Calculated properties

r2SCAN+U gives Mn2TiIrO6 (R3) a crystallographic density Dx of 6.76 g/cc, a decomposition energy (negative if stable) of 95 meV/atom and a density of states at the Fermi level of 0.31 per eV per atom. r2SCAN+U predicts that BaFeO2 (I4/mmm) has a crystallographic density Dx of 5.85 g/cc and a decomposition energy (negative if stable) of 65 meV/atom. r2SCAN predicts that scandium iron silicide (Sc₂FeSi₂) (P4/mbm, tetragonal) has a crystallographic density Dx of 4.08 g/cc, a decomposition energy (negative if stable) of 76 meV/atom, an atomization energy per atom of 5.06 eV atom⁻¹ and a density of states at the Fermi level of 0.42 per eV per atom. r2SCAN predicts that UBN₂ (P2₁/m, monoclinic) has a crystallographic density Dx of 8.13 g/cc, a decomposition energy (negative if stable) of 325 meV/atom, an atomization energy per atom of 6.44 eV atom⁻¹ and a density of states at the Fermi level of 0.35 per eV per atom.